formula & symmetry & case & functional & remark & result \\
\hline
O at an interstitial site in amorphous In-Ga oxide (In:Ga = 1:5 at. ratio) & - & at a site where it rests at charge 0 as a peroxide ion, with O bonded to Ga at 1.88 Å, In at 2.13 Å, and O bonded to Ga at 1.86 Å, Fermi level at the conduction band minimum, against ½O2 & r²SCAN & a learned potential made the glass; not checked against measurements, and a related check on crystals missed; a single hole may be bound too weakly; one site in one model & formation energy (charge -1) -0.04 eV \\
P21/c HfO$_{2}$ with 3.12% of the cations replaced by Ba and 6.25% by Nb & - & fully relaxed Hf$_{29}$Nb$_{2}$BaO$_{64}$ supercell, one special quasi-random structure & GGA-PBEsol & - & mean static permittivity (at fixed strain) 20.0; lowest principal static permittivity (at fixed strain) 15.9; middle principal static permittivity (at fixed strain) 21.1; highest principal static permittivity (at fixed strain) 23.0 \\
one Mg atom on free-standing graphene with a six-atom hole (one ring) whose 6 rim atoms each carry one F & - & at the transition state for passing through & r²SCAN+rVV10 & the spin state depends on the k-mesh & Hirshfeld moment of Mg 0.75 μB; net spin moment 1.45 μB \\
V–Te pair (neutral atoms, isolated) & - & lowest electronic state identified & scalar-relativistic r²SCAN & - & energy of the next electron configuration found above the lowest (0.3 Å apart) 0.47 eV; energy of the next electron configuration found above the lowest (0.6 Å apart) 0.99 eV; energy of the next electron configuration found above the lowest (0.7 Å apart) 0.16 eV; energy of the next electron configuration found above the lowest (0.8 Å apart) 0.90 eV; energy of the next electron configuration found above the lowest (1 Å apart) 0.39 eV; energy of the next electron configuration found above the lowest (1.1 Å apart) 0.20 eV \\
gas-phase reaction SeH(OiPr) → Se + iPrOH & - & - & ωB97M-V//PBE0-D3(BJ) & not checked against measurements & reaction enthalpy at 298 K 89.8 kJ/mol; Gibbs energy of reaction at 298 K and 1 bar 52 kJ/mol; Gibbs energy of reaction at 500 K and 1 bar 26 kJ/mol; Gibbs energy of reaction at 700 K and 1 bar 0.0 kJ/mol \\
low-density a-InGaZnO$_{4}$ model with ρ = 5.53 g·cm⁻³ & - & O atom (neighbours Ga at 1.82 Å (which has 4 O), Zn at 1.96 Å (4 O), In at 2.05 Å (5 O)), defect-free, melt-quenched sample 2 & HSE06 ΔSCF on r²SCAN geometries & not checked against measurements; a learned potential made the glass & core-level O 1s binding-energy shift (relative to its element's mean in the defect-free film) 0.22 eV \\
BO* dissociation to B* and O* on γ-TiAl(110) with Al termination & - & - & harmonic transition-state theory on RPBE//rev-vdW-DF2 & - & log10 of the forward rate constant in s⁻¹ (200 °C) 0.6; log10 of the forward rate constant in s⁻¹ (300 °C) 2.7; log10 of the forward rate constant in s⁻¹ (400 °C) 4.1; log10 of the backward rate constant in s⁻¹ (300 °C, per site at unit coverages) 3.3 \\
asymmetric Σ3 (552)//(112) tilt boundary about [1-10] in BCC Ta & - & - & r²SCAN & not checked against measurements & work of cleaving the perfect crystal on the boundary's planes 5.73 J/m² \\
CaGe$_{2}$Ru$_{2}$ & I4/mmm & r2SCAN-relaxed structure & HSE06 + Boltzmann transport with a constant mean free path & not checked against measurements & transverse orbital magnetoresistance Δρ/ρ (averaged over three axes, with field times mean free path at 100 T nm) 1.3 %; transverse orbital magnetoresistance Δρ/ρ (averaged over three axes, with field times mean free path at 1000 T nm) 51 %; longitudinal orbital magnetoresistance Δρ/ρ (averaged over three axes, with field times mean free path at 100 T nm) 0.31 %; longitudinal orbital magnetoresistance Δρ/ρ (averaged over three axes, with field times mean free path at 1000 T nm) 4.8 % \\
antipolar orthorhombic (Pbca) ZrO2 with Sr on 6.25% of the cation sites and compensating vacancies on 3.12% of the O sites, with the dopants filling adjacent cation planes in turn, normal to the polar phase's c axis & - & stress-free, Zr30Sr2O62 cell & HSE06 on r²SCAN+rVV10 geometries & not checked against measurements & highest filled level relative to the polar Pca21 phase's (aligned at the anions) -0.07 eV; lowest empty level relative to the polar Pca21 phase's (aligned at the anions) 0.02 eV \\
a-In-Ga-Zn-O (In:Ga:Zn = 3:1:1) containing an H_i defect & - & realization no. 7 of the 168-atom cell & HSE & a learned potential made the glass; the activation energy is too high, to judge by measurements & long-range migration barrier from the deepest site (charge +1) 1.27 eV \\
amorphous hydrogenated carbon (a-C:H) containing 36 at.% hydrogen (C$_{96}$H$_{54}$ model) & - & one Ar atom, one simulation cell's bottleneck, ring of 21 C atoms, centered 1.32 Å from the closest atom of the pristine glass, closest contact Ar···H = 2.17 Å & transition-state theory on r²SCAN+rVV10 & not checked against measurements; the glass is a bond-switching model; uncertain by an order of magnitude or more; a real film may be far more permeable & log10 of the permeability in mol/(m s Pa) (that cell's, dilute gas, 25 °C) -43.6; log10 of the permeability in mol/(m s Pa) (that cell's, dilute gas, 200 °C) -32.7; log10 of the permeability in mol/(m s Pa) (that cell's, dilute gas, 400 °C) -27.1 \\